Computed values

Within r²SCAN, Cu$_5$Ni$_2$Rh in No. 55 is found to have an average Bader charge of Ni of 0.00 e, an average Bader charge of Rh of -0.35 e and an average Bader charge of Cu of 0.07 e.
C$_{12}$H$_{17}$N$_3$O$_2$S in No. 2 was studied in r²SCAN+rVV10, where its average Bader charge of C equals 0.42 e, its average Bader charge of H equals 0.06 e, its average Bader charge of O equals -1.19 e, its average Bader charge of N equals -1.31 e and its average Bader charge of S equals 0.21 e.